We ran MACE-MPA-0 (machine-learned potential) on orthorhombic SnIrCuSe4 (space group Imma, no. 74) and found that its average volume per atom is 22.2 Å^3/atom. We ran r²SCAN on AuBiO2 (space group P63/mmc) and found that its average volume per atom is 18.5 Å^3/atom. We ran PET-OMAD-S (machine-learned potential) on TiAl3Cu12 (space group Fmm2) (-1% uniaxial strain along [100]) and found that its average volume per atom is 12.0 Å^3/atom. We ran HSE06 on orthorhombic Mo2ZrHfSi2 (space group Pmn21, no. 31) and found that its average volume per atom is 16.5 Å^3/atom. We ran optB88-vdW on K2HfHF5 (space group Amm2) (at 8 GPa) and found that its average volume per atom is 12.0 Å^3/atom. We ran PBEsol on trigonal Hg7MgS4Se4 (space group P3m1, no. 156) and found that its average volume per atom is 26.9 Å^3/atom. We ran r²SCAN on CaGdPTe (space group R3m) and found that its average volume per atom is 27.8 Å^3/atom. We ran LDA on Sc2NaInSe4 (space group P2/m) and found that its average volume per atom is 22.6 Å^3/atom. We ran PBEsol on orthorhombic Cr2TiHf3Si4 (space group Amm2, no. 38) (+2% uniaxial strain along [100]) and found that its average volume per atom is 15.3 Å^3/atom. When monoclinic K2TeBr4I2 (space group C2/m, no. 12) (-3% biaxial strain in the (010) plane) is calculated with PBEsol, the average volume per atom is 35.1 Å^3/atom. When monoclinic NiNb3O8 (space group Cm, no. 8) is calculated with r2SCAN+rVV10, the average volume per atom is 13.0 Å^3/atom. When rhombohedral LiBrI6 (space group R-3m, no. 166) is calculated with PBEsol, the average volume per atom is 43.8 Å^3/atom.